Calculated properties

DFT (PBEsol) run on (010)-oriented GaAl2As2Sb surface [Imm2], film thickness 6.2 Å finished: surface energy γ = 0.83 J/m²
r2SCAN meta-GGA run on (100)-oriented CaZn2GaSi surface [I-4m2], film thickness 8.0 Å finished: surface energy γ = 0.83 J/m²
MACE-MPA-0 (machine-learned potential) run on (100)-oriented W5Mo7 surface [C2/m], film thickness 6.7 Å finished: surface energy γ = 3.02 J/m²
DFT (PBEsol) run on Mg2HgZn2Te5 [Imm2], (100) surface, 6.7 Å film finished: surface energy γ = 0.32 J/m²
GAM run on (110)-oriented Mn3Au4 surface [I4/mmm], film thickness 4.7 Å (remark: not the ground state; doubtful: it includes the strain energy of another functional's geometry) finished: surface energy γ = 0.59 J/m²
HSE06 hybrid DFT run on (0001)-oriented 1T-Li2NiO2 surface, film thickness 4.9 Å finished: surface energy γ = 0.43 J/m²
r2SCAN meta-GGA run on (100)-oriented Au3In5Sb surface [Imm2], film thickness 9.3 Å finished: surface energy γ = 0.56 J/m²
BEEF-vdW run on (010)-oriented zinc telluride surface [Pmmn], film thickness 13.2 Å finished: surface energy γ = 0.14 J/m² [experiment: ZnTe (F-43m): surface energy 0.56 J/m² ((110) face, fracture energy, fracture experiments)]
HSE06 hybrid DFT run on (010)-oriented W2Ga2Al7 surface [C2/m], film thickness 4.1 Å (remark: doubtful: it includes the strain energy of another functional's geometry) finished: surface energy γ = 1.56 J/m²
r2SCAN meta-GGA run on (100)-oriented LaSc2Rh9 surface [C2/m], film thickness 12.6 Å (remark: doubtful: it includes the strain energy of another functional's geometry) finished: surface energy γ = 1.92 J/m²
HSE06 hybrid DFT run on (001)-oriented Fe2Al surface [I4_1/amd], film thickness 22.3 Å (remark: doubtful: it includes the strain energy of another functional's geometry) finished: surface energy γ = 1.86 J/m²
SCAN run on (100)-oriented IrGeSe surface [P2_1], film thickness 11.2 Å (remark: doubtful: it includes the strain energy of another functional's geometry) finished: surface energy γ = 1.01 J/m²